Relaxed structures from a DFT study of Ge on Au's site at the 1/2⟨110⟩ 60° dislocation in Au (Fm-3m)

They can include metastable forms and reference structures, such as a clean host or a free molecule. Learned potentials proposed many of the starting structures, and made any amorphous part.

The defect in the dipole's cell (Au629Ge), relaxed in PBEsol with the first 426 atoms held:
630
Lattice="43.9403 0 -0.7218 1.2405 28.2963 0.7132 0 0 8.6613" pbc="T T T"
Au 30.898 0.944 -0.379
Au 25.762 1.048 -0.359
Au 20.598 1.246 -0.286
Au 27.482 3.318 -0.309
Au 32.586 3.256 -0.284
Au 22.343 3.484 -0.265
Au 37.706 3.279 -0.156
Au 29.203 5.614 -0.243
Au 34.266 5.583 -0.192
Au 24.117 5.735 -0.234
Au 30.933 7.942 -0.177
Au 25.957 8.037 -0.189
Au 40.888 8.031 -0.162
Au 39.33 5.637 -0.109
Au 35.922 7.942 -0.146
Au 32.637 10.303 -0.128
Au 27.719 10.375 -0.126
Au 29.42 12.727 -0.066
Au 42.842 3.41 -0.025
Au 24.541 12.894 -0.036
Au 31.095 15.093 -0.016
Au 26.217 15.231 0.034
Au 21.354 15.452 0.074
Au 27.898 17.572 0.098
Au 23.052 17.79 0.144
Au 29.639 19.94 0.145
Au 24.841 20.127 0.2
Au 19.93 20.302 0.224
Au 26.924 22.434 0.218
Au 28.719 24.678 0.228
Au 21.758 22.606 0.272
Au 23.527 24.86 0.304
Au 30.442 26.945 0.264
Au 25.272 27.098 0.326
Au 1.867 8.208 0.388
Au 20.11 27.293 0.397
Au 0.494 5.775 0.713
Au 4.097 3.591 0.917
Au 28.332 0.979 1.065
Au 23.183 1.144 1.118
Au 7.662 1.351 1.085
Au 30.035 3.273 1.136
Au 18.012 1.334 1.193
Au 12.848 1.4 1.218
Au 35.143 3.259 1.212
Au 24.919 3.391 1.15
Au 19.751 3.582 1.217
Au 31.735 5.588 1.218
Au 26.666 5.664 1.198
Au 21.545 5.822 1.233
Au 5.761 5.899 1.224
Au 43.357 8.107 1.224
Au 9.334 3.659 1.262
Au 14.542 3.7 1.284
Au 36.798 5.597 1.295
Au 16.305 5.97 1.303
Au 33.429 7.931 1.283
Au 28.44 7.978 1.257
Au 38.409 7.977 1.301
Au 23.492 8.119 1.263
Au 18.646 8.322 1.307
Au 30.175 10.324 1.317
Au 35.1 10.313 1.308
Au 25.274 10.454 1.323
Au 40.27 3.332 1.357
Au 41.872 5.698 1.374
Au 11.007 5.981 1.366
Au 9.122 8.33 1.445
Au 13.89 8.419 1.369
Au 20.42 10.669 1.357
Au 15.572 10.831 1.417
Au 31.869 12.694 1.362
Au 26.977 12.796 1.392
Au 22.11 13.006 1.426
Au 10.721 10.801 1.496
Au 12.356 13.234 1.533
Au 17.24 13.196 1.471
Au 28.654 15.142 1.455
Au 23.786 15.341 1.499
Au 18.917 15.545 1.533
Au 5.866 10.718 1.619
Au 7.485 13.149 1.627
Au 9.132 15.587 1.625
Au 14.023 15.634 1.564
Au 25.477 17.678 1.568
Au 20.619 17.889 1.6
Au 10.79 18.008 1.618
Au 15.715 18.008 1.606
Au 27.253 20.022 1.619
Au 12.456 20.394 1.639
Au 29.556 22.365 1.624
Au 9.081 22.722 1.625
Au 7.237 27.334 1.633
Au 4.296 8.295 1.67
Au 22.399 20.224 1.661
Au 17.445 20.357 1.665
Au 24.326 22.521 1.693
Au 14.144 22.739 1.703
Au 19.211 22.674 1.725
Au 26.117 24.762 1.71
Au 10.732 25.063 1.705
Au 27.858 27.006 1.732
Au 20.953 24.951 1.775
Au 15.841 25.058 1.786
Au 22.688 27.201 1.808
Au 12.407 27.382 1.825
Au 17.54 27.356 1.858
Au 1.488 3.501 2.22
Au 3.093 5.848 2.314
Au 5.052 1.319 2.366
Au 30.898 0.944 2.508
Au 25.762 1.048 2.528
Au 20.598 1.246 2.601
Au 10.262 1.38 2.627
Au 27.482 3.318 2.578
Au 32.586 3.256 2.603
Au 22.343 3.484 2.622
Au 6.723 3.623 2.591
Au 29.203 5.614 2.644
Au 15.429 1.388 2.66
Au 37.706 3.279 2.731
Au 11.938 3.695 2.737
Au 17.148 3.66 2.698
Au 34.266 5.583 2.695
Au 24.117 5.735 2.653
Au 18.942 5.908 2.709
Au 30.933 7.942 2.711
Au 35.922 7.942 2.741
Au 25.957 8.037 2.698
Au 40.888 8.031 2.725
Au 21.054 8.219 2.725
Au 39.33 5.637 2.779
Au 8.383 5.939 2.796
Au 13.651 5.997 2.784
Au 11.514 8.386 2.846
Au 16.263 8.397 2.781
Au 32.637 10.303 2.759
Au 27.719 10.375 2.761
Au 22.843 10.556 2.78
Au 17.998 10.77 2.828
Au 29.42 12.727 2.821
Au 42.842 3.41 2.863
Au 13.146 10.839 2.897
Au 24.541 12.894 2.851
Au 19.678 13.114 2.891
Au 14.798 13.238 2.943
Au 31.095 15.093 2.871
Au 26.217 15.231 2.922
Au 6.713 8.3 2.967
Au 8.297 10.752 2.992
Au 9.92 13.196 3.019
Au 21.354 15.452 2.961
Au 11.576 15.624 3.033
Au 16.472 15.608 2.99
Au 27.898 17.572 2.985
Au 23.052 17.79 3.031
Au 18.173 17.963 3.049
Au 29.639 19.94 3.032
Au 13.252 18.023 3.052
Au 24.841 20.127 3.087
Au 19.93 20.302 3.111
Au 9.963 20.378 3.069
Au 14.952 20.387 3.098
Au 26.924 22.434 3.105
Au 11.613 22.74 3.112
Au 28.719 24.678 3.115
Au 8.168 25.039 3.072
Au 21.758 22.606 3.159
Au 16.676 22.719 3.165
Au 23.527 24.86 3.191
Au 18.393 25.019 3.232
Au 13.289 25.069 3.204
Au 30.442 26.945 3.151
Au 25.272 27.098 3.213
Au 9.827 27.364 3.191
Au 1.867 8.208 3.275
Au 20.11 27.293 3.284
Au 14.975 27.384 3.3
Au 0.494 5.775 3.6
Au 4.097 3.591 3.804
Au 28.332 0.979 3.952
Au 23.183 1.144 4.005
Au 7.662 1.351 3.972
Au 30.035 3.273 4.023
Au 24.919 3.391 4.037
Au 18.012 1.334 4.08
Au 12.848 1.4 4.105
Au 35.143 3.259 4.099
Au 19.751 3.582 4.104
Au 9.334 3.659 4.149
Au 31.735 5.588 4.105
Au 26.666 5.664 4.085
Au 21.545 5.822 4.12
Au 5.761 5.899 4.111
Au 28.44 7.978 4.144
Au 43.357 8.107 4.111
Au 40.27 3.332 4.244
Au 14.542 3.7 4.171
Au 36.798 5.597 4.182
Au 16.305 5.97 4.191
Au 33.429 7.931 4.17
Au 38.409 7.977 4.188
Au 23.492 8.119 4.15
Au 18.646 8.322 4.194
Au 30.175 10.324 4.204
Au 35.1 10.313 4.195
Au 25.274 10.454 4.21
Au 20.42 10.669 4.245
Au 31.869 12.694 4.249
Au 41.872 5.698 4.261
Au 11.007 5.981 4.253
Au 9.122 8.33 4.332
Au 13.89 8.419 4.257
Au 15.572 10.831 4.304
Au 26.977 12.796 4.279
Au 22.11 13.006 4.313
Au 28.654 15.142 4.342
Au 10.721 10.801 4.383
Au 12.356 13.234 4.42
Au 17.24 13.196 4.358
Au 23.786 15.341 4.386
Au 18.917 15.545 4.42
Au 5.866 10.718 4.506
Au 7.485 13.149 4.514
Au 9.132 15.587 4.512
Au 14.023 15.634 4.451
Au 25.477 17.678 4.455
Au 20.619 17.889 4.487
Au 10.79 18.008 4.505
Au 15.715 18.008 4.493
Au 27.253 20.022 4.506
Au 22.399 20.224 4.548
Au 12.456 20.394 4.526
Au 29.556 22.365 4.511
Au 9.081 22.722 4.512
Au 7.237 27.334 4.52
Au 4.296 8.295 4.557
Au 17.445 20.357 4.552
Au 24.326 22.521 4.58
Au 14.144 22.739 4.59
Au 19.211 22.674 4.612
Au 26.117 24.762 4.597
Au 10.732 25.063 4.592
Au 27.858 27.006 4.62
Au 20.953 24.951 4.662
Au 15.841 25.058 4.673
Au 22.688 27.201 4.695
Au 12.407 27.382 4.712
Au 17.54 27.356 4.746
Au 1.488 3.501 5.107
Au 3.093 5.848 5.201
Au 5.052 1.319 5.253
Au 30.898 0.944 5.395
Au 25.762 1.048 5.415
Au 20.598 1.246 5.488
Au 10.262 1.38 5.514
Au 15.429 1.388 5.547
Au 27.482 3.318 5.465
Au 32.586 3.256 5.49
Au 22.343 3.484 5.51
Au 6.723 3.623 5.478
Au 29.203 5.614 5.531
Au 24.117 5.735 5.54
Au 37.706 3.279 5.618
Au 11.938 3.695 5.624
Au 17.148 3.66 5.586
Au 34.266 5.583 5.582
Au 18.942 5.908 5.596
Au 30.933 7.942 5.598
Au 35.922 7.942 5.628
Au 25.957 8.037 5.586
Au 40.888 8.031 5.612
Au 21.054 8.219 5.612
Au 32.637 10.303 5.647
Au 27.719 10.375 5.648
Au 39.33 5.637 5.666
Au 8.383 5.94 5.683
Au 13.651 5.997 5.671
Au 11.514 8.386 5.733
Au 16.263 8.397 5.668
Au 22.843 10.556 5.667
Au 17.998 10.77 5.715
Au 29.42 12.727 5.709
Au 24.541 12.894 5.738
Au 42.842 3.41 5.75
Au 13.145 10.839 5.784
Au 19.678 13.114 5.778
Au 14.798 13.238 5.83
Au 31.095 15.093 5.758
Au 26.217 15.231 5.809
Au 21.354 15.452 5.848
Au 6.713 8.3 5.855
Au 8.297 10.752 5.879
Au 9.92 13.196 5.906
Au 11.576 15.624 5.92
Au 16.472 15.608 5.877
Au 27.898 17.572 5.872
Au 23.052 17.79 5.918
Au 13.252 18.023 5.939
Au 18.173 17.963 5.936
Au 29.639 19.94 5.92
Au 24.841 20.127 5.974
Au 19.93 20.302 5.998
Au 9.963 20.378 5.956
Au 14.952 20.387 5.985
Au 26.924 22.434 5.992
Au 21.758 22.606 6.046
Au 11.613 22.74 5.999
Au 28.719 24.678 6.002
Au 8.168 25.039 5.959
Au 30.442 26.945 6.038
Au 16.676 22.719 6.052
Au 23.527 24.86 6.078
Au 18.393 25.019 6.119
Au 13.289 25.069 6.091
Au 25.272 27.098 6.1
Au 9.827 27.364 6.078
Au 1.867 8.208 6.162
Au 20.11 27.293 6.171
Au 14.975 27.384 6.187
Au 0.494 5.775 6.487
Au 4.097 3.591 6.692
Au 28.332 0.979 6.839
Au 23.183 1.144 6.893
Au 7.662 1.351 6.859
Au 30.035 3.273 6.91
Au 24.919 3.391 6.925
Au 18.012 1.334 6.968
Au 12.848 1.4 6.992
Au 35.143 3.259 6.987
Au 19.751 3.582 6.991
Au 9.334 3.659 7.037
Au 31.735 5.588 6.992
Au 26.666 5.664 6.973
Au 21.545 5.822 7.007
Au 5.761 5.899 6.998
Au 28.44 7.978 7.031
Au 23.492 8.119 7.038
Au 43.357 8.107 6.999
Au 40.27 3.332 7.131
Au 14.542 3.7 7.058
Au 36.798 5.597 7.069
Au 41.872 5.698 7.149
Au 11.007 5.981 7.14
Au 16.305 5.97 7.078
Au 33.429 7.931 7.057
Au 38.409 7.977 7.075
Au 18.646 8.322 7.081
Au 13.89 8.419 7.144
Au 30.175 10.324 7.091
Au 35.1 10.313 7.083
Au 25.274 10.454 7.098
Au 20.42 10.669 7.131
Au 31.869 12.694 7.136
Au 9.122 8.33 7.219
Au 15.572 10.831 7.191
Au 26.977 12.796 7.167
Au 22.11 13.006 7.2
Au 17.24 13.196 7.245
Au 28.654 15.142 7.23
Au 10.721 10.801 7.27
Au 12.356 13.234 7.307
Au 23.786 15.341 7.274
Au 18.917 15.545 7.307
Au 14.023 15.634 7.338
Au 25.477 17.678 7.343
Au 4.296 8.295 7.444
Au 5.866 10.718 7.393
Au 7.485 13.149 7.402
Au 9.132 15.587 7.399
Au 20.619 17.889 7.374
Au 10.79 18.008 7.392
Au 15.715 18.008 7.38
Au 27.253 20.022 7.394
Au 22.399 20.224 7.435
Au 12.456 20.394 7.413
Au 17.445 20.357 7.439
Au 29.556 22.365 7.399
Au 9.081 22.722 7.399
Au 7.237 27.334 7.407
Au 24.326 22.521 7.468
Au 14.144 22.739 7.477
Au 19.211 22.674 7.499
Au 26.117 24.762 7.485
Au 20.953 24.951 7.549
Au 10.732 25.063 7.479
Au 27.858 27.006 7.507
Au 15.841 25.058 7.56
Au 22.688 27.201 7.582
Au 12.407 27.382 7.599
Au 17.54 27.356 7.633
Au 1.488 3.502 7.994
Au 5.052 1.319 8.14
Au 3.093 5.848 8.088
Au 10.262 1.38 8.401
Au 15.429 1.388 8.434
Au 6.723 3.623 8.365
Au 11.938 3.695 8.511
Au 17.148 3.66 8.472
Au 18.942 5.908 8.483
Au 21.054 8.219 8.499
Au 8.383 5.939 8.569
Au 13.651 5.997 8.558
Au 11.514 8.386 8.62
Au 16.263 8.397 8.555
Au 22.843 10.556 8.554
Au 17.998 10.77 8.602
Au 6.713 8.3 8.741
Au 13.146 10.839 8.671
Au 19.678 13.114 8.665
Au 14.798 13.238 8.717
Au 8.297 10.752 8.766
Au 9.92 13.196 8.793
Au 11.576 15.624 8.807
Au 16.472 15.608 8.764
Au 13.252 18.023 8.826
Au 18.173 17.963 8.823
Au 9.963 20.378 8.843
Au 8.168 25.039 8.846
Au 14.952 20.387 8.872
Au 11.613 22.74 8.886
Au 16.676 22.719 8.939
Au 18.393 25.019 9.006
Au 13.289 25.069 8.977
Au 9.827 27.364 8.965
Au 14.975 27.384 9.074
Au 36.048 0.956 -0.275
Au 42.463 10.467 -0.266
Au 44.093 12.924 -0.324
Au 37.558 10.347 -0.158
Au 39.203 12.779 -0.189
Au 40.848 15.216 -0.207
Au 42.467 17.658 -0.226
Au 41.218 1.046 -0.06
Au 34.317 12.697 -0.107
Au 35.974 15.12 -0.092
Au 37.596 17.566 -0.061
Au 32.748 17.484 0.031
Au 39.22 20.032 0.006
Au 34.39 19.932 0.084
Au 32.206 22.333 0.145
Au 37.47 22.379 0.117
Au 33.929 24.631 0.186
Au 3.418 10.667 0.267
Au 39.146 24.689 0.316
Au 35.609 26.943 0.289
Au 40.825 26.984 0.573
Au 42.782 22.407 0.662
Au 44.379 24.796 0.718
Au 2.455 1.24 0.806
Au 33.467 0.943 1.093
Au 40.012 10.398 1.244
Au 41.647 12.838 1.192
Au 43.291 15.296 1.163
Au 38.64 0.978 1.293
Au 36.76 12.727 1.303
Au 38.406 15.162 1.301
Au 40.024 17.603 1.31
Ge 41.566 20.062 1.277
Au 43.801 1.138 1.449
Au 33.536 15.087 1.394
Au 35.171 17.514 1.432
Au 30.321 17.503 1.51
Au 36.776 19.985 1.489
Au 2.061 27.17 1.472
Au 32.013 19.908 1.558
Au 7.475 20.338 1.621
Au 34.847 22.341 1.561
Au 4.015 22.618 1.551
Au 31.325 24.632 1.642
Au 36.533 24.662 1.65
Au 5.607 24.985 1.563
Au 4.243 15.478 1.73
Au 5.877 17.917 1.677
Au 2.531 20.208 1.693
Au 40.094 22.397 1.666
Au 33.023 26.927 1.703
Au 0.97 10.566 1.811
Au 2.598 13.028 1.761
Au 0.976 17.753 1.83
Au 38.21 26.967 1.828
Au 41.777 24.692 2.034
Au 43.408 27.063 2.124
Au 43.956 20.124 2.489
Au 36.049 0.957 2.612
Au 42.463 10.469 2.621
Au 44.092 12.929 2.561
Au 37.559 10.346 2.73
Au 39.205 12.779 2.699
Au 40.85 15.221 2.678
Au 42.461 17.674 2.655
Au 41.218 1.045 2.826
Au 34.317 12.697 2.782
Au 35.974 15.119 2.796
Au 37.595 17.562 2.823
Au 32.748 17.485 2.918
Au 39.162 20.021 2.885
Au 3.035 24.903 2.947
Au 34.386 19.931 2.971
Au 32.206 22.332 3.032
Au 37.469 22.38 3.005
Au 1.457 22.534 2.951
Au 6.551 22.678 3.03
Au 4.652 27.266 2.985
Au 5.044 13.101 3.131
Au 6.689 15.537 3.113
Au 8.331 17.97 3.082
Au 4.995 20.282 3.083
Au 33.93 24.63 3.073
Au 3.418 10.668 3.154
Au 1.797 15.393 3.247
Au 3.425 17.848 3.183
Au 39.14 24.695 3.2
Au 35.609 26.943 3.175
Au 40.823 26.982 3.457
Au 42.816 22.481 3.573
Au 44.4 24.819 3.604
Au 2.457 1.241 3.692
Au 33.468 0.943 3.98
Au 43.294 15.291 4.048
Au 40.012 10.399 4.131
Au 41.648 12.843 4.079
Au 38.64 0.977 4.179
Au 36.762 12.73 4.191
Au 38.41 15.168 4.188
Au 40.023 17.601 4.199
Au 41.586 20.025 4.159
Au 43.804 1.141 4.337
Au 33.537 15.088 4.281
Au 35.173 17.515 4.319
Au 30.322 17.504 4.398
Au 32.013 19.908 4.446
Au 36.759 19.989 4.389
Au 34.851 22.34 4.449
Au 4.013 22.614 4.438
Au 5.606 24.983 4.45
Au 2.07 27.177 4.358
Au 7.478 20.338 4.507
Au 40.106 22.422 4.546
Au 31.325 24.631 4.529
Au 36.532 24.662 4.538
Au 2.598 13.029 4.648
Au 4.243 15.477 4.617
Au 5.877 17.916 4.564
Au 2.506 20.209 4.564
Au 33.024 26.927 4.59
Au 0.971 10.565 4.695
Au 0.972 17.758 4.711
Au 38.207 26.971 4.716
Au 41.779 24.718 4.93
Au 43.415 27.072 5.013
Au 44.094 12.92 5.446
Au 44.021 20.108 5.408
Au 36.048 0.957 5.501
Au 42.463 10.469 5.507
Au 42.475 17.645 5.547
Au 37.558 10.346 5.617
Au 39.204 12.78 5.586
Au 40.849 15.219 5.568
Au 41.219 1.047 5.714
Au 34.318 12.697 5.669
Au 35.975 15.122 5.683
Au 37.596 17.569 5.712
Au 32.75 17.486 5.806
Au 39.175 20.034 5.758
Au 1.461 22.541 5.838
Au 3.038 24.906 5.835
Au 34.383 19.933 5.867
Au 32.209 22.332 5.92
Au 37.476 22.383 5.894
Au 6.55 22.679 5.916
Au 4.654 27.268 5.873
Au 3.418 10.667 6.041
Au 5.044 13.101 6.019
Au 6.689 15.537 6.001
Au 8.332 17.97 5.969
Au 4.998 20.283 5.96
Au 33.93 24.63 5.959
Au 1.797 15.392 6.133
Au 3.422 17.849 6.065
Au 39.14 24.699 6.085
Au 35.609 26.943 6.063
Au 40.824 26.988 6.35
Au 42.809 22.46 6.439
Au 44.393 24.812 6.492
Au 2.456 1.241 6.58
Au 33.467 0.942 6.867
Au 43.295 15.28 6.935
Au 40.012 10.398 7.018
Au 41.648 12.838 6.966
Au 38.639 0.979 7.068
Au 36.762 12.731 7.077
Au 38.41 15.172 7.075
Au 40.024 17.605 7.084
Au 41.594 20.02 7.056
Au 43.803 1.139 7.225
Au 33.537 15.089 7.168
Au 35.175 17.517 7.207
Au 2.067 27.175 7.246
Au 30.322 17.503 7.284
Au 32.011 19.908 7.335
Au 36.787 19.988 7.275
Au 34.851 22.343 7.336
Au 4.015 22.62 7.326
Au 5.606 24.986 7.337
Au 5.876 17.918 7.449
Au 7.476 20.338 7.395
Au 40.099 22.429 7.427
Au 31.325 24.632 7.416
Au 36.532 24.664 7.425
Au 2.597 13.028 7.534
Au 4.243 15.479 7.504
Au 2.544 20.208 7.452
Au 33.024 26.927 7.477
Au 0.97 10.564 7.585
Au 0.98 17.743 7.601
Au 38.21 26.967 7.604
Au 41.787 24.704 7.818
Au 43.414 27.068 7.901
Au 44.048 20.099 8.275
Au 1.457 22.54 8.726
Au 3.032 24.906 8.724
Au 6.552 22.68 8.804
Au 4.651 27.266 8.76
Au 5.044 13.102 8.905
Au 6.689 15.538 8.887
Au 8.331 17.97 8.856
Au 4.999 20.283 8.855
Au 1.797 15.389 9.022
Au 3.426 17.848 8.957
